Computed values

1. Nb5As4 (I4/m), Nb-site Cr (CrNb) (12-fold site), 1 out of 15: r²SCAN density of states within about 0.4 eV of the Fermi energy 0.417 states/eV per atom